Simulation summary

With HSE12s, we obtain for ZnHgSSe in Cc a mixing energy relative to Hg2SSe and Zn2SSe in the I-42d structure of 3.351 meV per atom.